Simulation summary

monoclinic HfO2(001) hydroxylated to 7.6 bridged OH groups/nm², surface Hf atom (bonded to 6 O, and to O of the adsorbate; 1.1 Å below the adsorbate-free surface's top heavy atom) beside intact adsorbed acetylacetone (enol), areal coverage of 0.95 per square nanometer
functional: PBEsol ΔSCF on r2SCAN+rVV10 geometries
remark: its lab check passed, but had no case like this; its calibration, in a metal, may not carry over; at best metastable, as a reacted form is lower; less sure for a transition metal in a compound
Hf 4f7/2 core ionization energy (relative to the vacuum level of the surface with no adsorbate, calibrated using one experimental peak): 21.02 eV